[DFT (PBEsol)] FeAl in Pm3̄m, no. 221, under uniaxial tension along [110], all other stress components relaxed (remark: the same calculation in r2SCAN missed its lab check; in r2SCAN an instability sets in before the peak): ideal tensile strength σ_ideal at the first Cauchy stress maximum = 38.4 GPa
[PBEsol ΔSCF on r2SCAN geometries] α-Al₂O₃, Ga_{Al}-Cl_{O} associate, charge +1, atom: Al with 5 O at 1.77 to 2.04 Å and 1 Cl at 2.25 Å, 2.3 Å from the defect (remark: such values missed their lab check, which had only other elements): Al 2p XPS chemical shift relative to the defect-free host = 0.56 eV
[DD-r2SCAN] Si, Naᵢ-Zn_{Si} associate, total magnetic moment 1 μB for q = 0 and 0 μB for q = -1 (remark: such values missed their lab check): vertical emission energy for recombination of a conduction band electron with the defect in charge state 0 = 0.67 eV, vertical photoionisation energy for electron release from charge state -1 = 0.95 eV, vertical transition energy for radiative hole capture, initial charge state -1 = 0.20 eV, vertical absorption energy for exciting a valence band electron to the defect at charge 0 = 0.47 eV
[ωB97M-V//ωB97X-D3(BJ)] gas-phase dissociation Ti(OMe)4(AsH3)⁺ (in loosely held pieces) → Ti(OMe)3(AsH3)⁺ + OCH3 (remark: not checked against measurements): E_diss at 0 K = 2.14 eV